Calculated properties

formula  system  theory  remark  result
Si$_{0.5}$Ge$_{0.5}$(100) surface with OH bound to the Si atom and H to the Ge atom of each dimer, on alternating sides of the row  F atom (bonded to Si of the surface; one of 2 alike) of reacted F2 (split into 2 × F (on Si)), coverage 0.82 per nm²  r2SCAN+rVV10  one random arrangement of the alloy; other products may be lower  interatomic distance of the F-Si bond (adsorbate to substrate) 1.59 angstrom; height along the surface normal, measured from the adsorbate-free slab's topmost heavy atom 0.5 angstrom
α-quartz SiO2(0001) with 9.7 geminal silanols per nm²  F atom (bonded to Si; one of 2 alike) of intact adsorbed SiF2, coverage 0.70 per nm²  r2SCAN+rVV10  -  bond distance R(F–Si) 1.64 angstrom; height along the surface normal, measured from the adsorbate-free slab's topmost heavy atom 1.5 angstrom